First-principles data

1. Ca5Ga6O14 in No. 36, native calcium interstitial, at the allowed chemical potentials that minimize its formation energy: r2SCAN with HSE06 band edges (remark: further charges may be stable) formation energy at the VBM for charge state +2 -4.61 eV, formation energy at the VBM for charge state 0 3.87 eV